Simulation summary

OsAl (Pm3̄m), I trapped at a vacancy of Os by RPBE on rescaled r2SCAN geometries (remark: not checked against measurements; the lowest interstitial has a host atom off its site, which may take a high barrier to reach; the small cell strains the interstitial, raising its energy) -> base-10 logarithm of the number of vacancies per host atom needed to bind half of the iodine atoms at 100 °C -93.7, base-10 logarithm of the number of vacancies per host atom needed to bind half of the iodine atoms at 400 °C -51.9, base-10 logarithm of the number of vacancies per host atom needed to bind half of the iodine atoms at 800 °C -32.5
CoSi (P213), I trapped at a vacancy of Si by RPBE on rescaled r2SCAN geometries (remark: not checked against measurements; the small cell strains the interstitial, raising its energy) -> base-10 logarithm of the number of vacancies per host atom needed to bind half of the iodine atoms at 100 °C -101.2, base-10 logarithm of the number of vacancies per host atom needed to bind half of the iodine atoms at 400 °C -56.0, base-10 logarithm of the number of vacancies per host atom needed to bind half of the iodine atoms at 800 °C -35.0
TiC (Fm3̄m), I trapped at a vacancy of Ti by PBEsol on rescaled r2SCAN geometries (remark: not checked against measurements; the small cell strains the interstitial, raising its energy; the lone vacancy reconstructs, with host C displaced off the lattice sites) -> base-10 logarithm of the number of vacancies per host atom needed to bind half of the iodine atoms at 100 °C -71.5, base-10 logarithm of the number of vacancies per host atom needed to bind half of the iodine atoms at 400 °C -39.1, base-10 logarithm of the number of vacancies per host atom needed to bind half of the iodine atoms at 800 °C -24.0
HfN (Fm3̄m), I trapped at a vacancy of Hf by PBEsol on rescaled r2SCAN geometries (remark: not checked against measurements; the lowest interstitial has a host atom off its site, which may take a high barrier to reach; the small cell strains the interstitial, raising its energy) -> base-10 logarithm of the number of vacancies per host atom needed to bind half of the iodine atoms at 100 °C -95.6, base-10 logarithm of the number of vacancies per host atom needed to bind half of the iodine atoms at 400 °C -52.8, base-10 logarithm of the number of vacancies per host atom needed to bind half of the iodine atoms at 800 °C -33.0